At the DFT-PBEsol level, Co₃Pd₅ in P4/mmm, tetragonal shows a magnetic moment per atom of 0.9 μB/atom.